First-principles data

| Crystal | Case | Theory | Remark | Reactive adsorption energy from the gas (negative if exothermic) [eV] |
|---|---|---|---|---|
| HfCl4 adsorbed at the a-Al2O3 surface with an F density of 7.2 per nm² | coverage 0.90 per nm², reacted: split into HfCl3 (on F and O) and Cl (on Al), 1 Hf-Cl bond opened | HSE06-D3//r2SCAN+rVV10 | not checked against measurements; one small patch, and a learned potential made the glass; the surface is metastable, as it has a lower form; other products may be lower | -2.08 |
| BuSH adsorbed on Mo(110), with half a layer of O in threefold hollows (2×1) | coverage 0.89 per nm², reacted: split into C4H9S (on Mo) and H (on Mo), 1 S-H bond opened | r2SCAN+rVV10 | not checked against measurements; other products may be lower | -2.54 |
| Cl2 adsorption complex on fully NH-terminated TiN(111), the NH sitting in the following N layer positions | coverage 1.08 per nm², reacted: split into 2 × Cl (on Ti), 1 Cl-Cl bond opened | vdW-DF2 | not checked against measurements; an idealized termination | -3.64 |
| AlMe2Cl adsorbed on fluorinated rutile GeO2(110), with 5.6 terminal F and 5.6 bridging F per nm² | coverage 0.93 per nm², reacted: AlC2H6FCl (with F from the surface, on F), 1 Al-C bond opened and 1 C-C bond formed | r2SCAN+rVV10 | not checked against measurements; electrons probably enter the slab's conduction band, so it's sensitive to the cell and method; depends on the slab's thickness; counts from the monomer, though the vapour can be largely dimers; other products may be lower | -1.50 |
| HCl/GaAs(110)-(OH,H) with one OH on every top Ga and one H on every top As | coverage 0.74 per nm², reacted: split into Cl (on Ga) and OH2 (with OH from the surface, unbound), 1 Cl-H bond opened | rev-vdW-DF2//r2SCAN+rVV10 | not checked against measurements; the surface is metastable, as it has a lower form | -1.25 |
| OH adsorbed on α-cristobalite SiO2(101) with 2.4 OSiMe3 and 2.4 OH per nm² | coverage 0.61 per nm², reacted: OH2 (with H from the surface, unbound) | RPBE-D3//r2SCAN+rVV10 | not checked against measurements; one of several forms of this termination; other products may be lower | -1.40 |
| ZnEt2 adsorbed on Si0.5Ge0.5(100)-(2×1), with one Cl on each dimer atom | coverage 0.82 per nm², reacted: split into ZnC2H5Cl (with Cl from the surface, on Cl) and C2H5 (on Ge), 1 Zn-C bond opened | RPBE-D3//r2SCAN+rVV10 | not checked against measurements; one random arrangement of the alloy; other products may be lower | -1.14 |
| CO2 adsorbed on amorphous InGaZnO4 with 6.9 OH per nm² | coverage 0.86 per nm², reacted: CHO3 (with OH from the surface, on In and Zn) | HSE06-D3//r2SCAN+rVV10 | not checked against measurements; one small patch, and a learned potential made the glass; the surface is metastable, as it has a lower form; other products may be lower | -1.07 |
| Zr(NMe2)4 adsorbed on Si(100)-(2×1), with one F on each dimer atom | coverage 0.85 per nm², reacted: split into ZrC4H12N2F2 (with F2 from the surface, unbound) and 2 × C2H6N (on Si), 2 Zr-N bonds opened | ωB97M-V//r2SCAN+rVV10 | not checked against measurements; other products may be lower | -3.03 |
| AlEt3 adsorbed on bare Ge(100), with buckled dimers (p(2×2)) | coverage 0.78 per nm², reacted: split into AlC4H10 (on Ge) and C2H5 (on Ge), 1 Al-C bond opened | rev-vdW-DF2//r2SCAN+rVV10 | the same calculation in r2SCAN+rVV10 missed its lab check; counts from the monomer, though the vapour can be largely dimers; other products may be lower | -1.89 |
| EtI adsorbed on bare β-Mo2N(001) | coverage 0.69 per nm², reacted: split into C2H5 (on Mo) and I (on Mo), 1 I-C bond opened | r2SCAN+rVV10 | this method missed its lab check; the surface is metastable, as it has a lower form; other products may be lower | -3.40 |
| In(NMe2)3 adsorbed on hydroxylated wurtzite ZnO(10-10), with 3.0 terminal OH, 3.0 bridging OH and 3.0 H2O per nm² | coverage 0.75 per nm², reacted: InC6H20N3O (with H2O from the surface, on O and Zn) | ωB97M-V//r2SCAN+rVV10 | not checked against measurements; counts from the monomer, though the vapour can be largely dimers; other products may be lower | -2.66 |
| Sn(NMe2)4 adsorbed on bare Ru(0001) | coverage 0.99 per nm², reacted: split into SnC6H18N3 (on Ru) and C2H6N (on Ru), 1 Sn-N bond opened | rev-vdW-DF2 | the same calculation in r2SCAN+rVV10 missed its lab check; other products may be lower | -4.94 |
| AlMe2(OiPr) adsorbed on bare CoSi2(111), ending in a Si-Co-Si trilayer | coverage 0.91 per nm², reacted: split into AlC4H10O (on Co and Si) and CH3 (on Si), 1 Al-C bond opened | rev-vdW-DF2 | not checked against measurements; counts from the monomer, though the vapour can be largely dimers; other products may be lower | -2.77 |
| SOCl2 adsorbed on hydroxylated monoclinic ZrO2(-111), with 4.5 bridging OH per nm² | coverage 0.75 per nm², reacted: split into SO (on O and Zr), HCl (with H from the surface, on Zr) and Cl (on Zr), 2 S-Cl bonds opened | HSE06-D3//r2SCAN+rVV10 | not checked against measurements; other products may be lower | -3.39 |
| EtSH adsorbed on bare monoclinic HfO2(-111) | coverage 0.76 per nm², reacted: split into C2H5S (on Hf) and H (on O), 1 S-H bond opened | r2SCAN+rVV10 | not checked against measurements; other products may be lower | -1.69 |